We ran DFT (r2SCAN) on an In atom (bonded to 6 O at 2.07 to 2.49 Å) in a-InGaZnO (In:Ga:Zn = 2:1:2) (defect-free quenched configuration #3) (remark: such values missed their lab check, which had only other elements; a learned potential made the glass) and found that its ¹¹⁵In quadrupolar coupling constant C_Q is -259 MHz and its EFG tensor asymmetry is 0.18.
We ran LAK on r2SCAN geometries on an In atom (bonded to 6 O at 2.09 to 2.23 Å) in a-InGaZnO (In:Ga:Zn = 4:2:3) (defect-free quenched configuration #5) (remark: such values missed their lab check, which had only other elements; a learned potential made the glass) and found that its ¹¹⁵In quadrupolar coupling constant C_Q is -173 MHz.
We ran DFT (r2SCAN) on an In atom (bonded to 6 O; 2.49 Å from the defect) at interstitial H (charge -1; as a hydroxyl; nearest metals In at 2.5 Å, In at 2.5 Å, In at 2.8 Å, In at 3.0 Å and In at 3.1 Å) in amorphous In-Ga oxide (In:Ga = 3:1) (remark: such values missed their lab check, which had only other elements; a learned potential made the glass; it may ionize in a larger cell; metals trap two of the electrons, and in HSE06 such forms are almost never as stable as charge +1; includes a lasting rearrangement of the glass) and found that its ¹¹⁵In quadrupolar coupling constant C_Q is -199 MHz and its EFG tensor asymmetry is 0.64.
We ran HSE06 on r2SCAN geometries on an In atom (bonded to 5 O; 2.90 Å from the defect) at interstitial H (charge -1; as H on metal; nearest metals Ga at 1.6 Å, Zn at 1.7 Å, In at 2.9 Å, Zn at 3.0 Å and Zn at 3.5 Å) in amorphous InGaZnO₄ (remark: such values missed their lab check, which had only other elements; a learned potential made the glass; usually not the lowest form at this charge; includes a lasting rearrangement of the glass) and found that its ¹¹⁵In quadrupolar coupling constant C_Q is 157 MHz.
When an In atom (bonded to 6 O at 2.09 to 2.25 Å) in amorphous In₂O₃ (defect-free quenched configuration #3) is calculated with LAK on r2SCAN geometries (remark: such values missed their lab check, which had only other elements; a learned potential made the glass; the sign means little, as η is near 1), the ¹¹⁵In quadrupolar coupling constant C_Q is 208 MHz.
When an In atom (bonded to 5 O at 2.04 to 2.27 Å) in a-InGaZnO (In:Ga:Zn = 5:1:6) (defect-free quenched configuration #1) is calculated with HSE06 on r2SCAN geometries (remark: such values missed their lab check, which had only other elements; a learned potential made the glass), the ¹¹⁵In quadrupolar coupling constant C_Q is -123 MHz.
When an In atom (bonded to 6 O; 2.76 Å from the defect) at interstitial H (charge +1; as a hydroxyl; nearest metals Ga at 2.4 Å, In at 2.7 Å, In at 2.8 Å, Ga at 3.1 Å and Ga at 3.3 Å) in amorphous indium-gallium oxide (1:1 In:Ga) is calculated with HSE06 on r2SCAN geometries (remark: such values missed their lab check, which had only other elements; a learned potential made the glass), the ¹¹⁵In quadrupolar coupling constant C_Q is -62 MHz.
When an In atom (neighbours O at 2.06, 2.15, 2.18 and 2.26 Å; H at 1.94 Å; nearest metal Ga at 2.95 Å; 1.94 Å from the defect) at an O vacancy holding two H (charge 0; as two H on metals; the missing O was bonded to 2 In and 1 Zn; nearest metals In at 2.1 Å, In at 2.1 Å, Zn at 2.2 Å, In at 3.2 Å and Zn at 3.2 Å) in a-InGaZnO (In:Ga:Zn = 5:1:3) is calculated with HSE06 on r2SCAN geometries (remark: such values missed their lab check, which had only other elements; a learned potential made the glass), the ¹¹⁵In quadrupolar coupling constant C_Q is -211 MHz and the EFG tensor asymmetry is 0.73.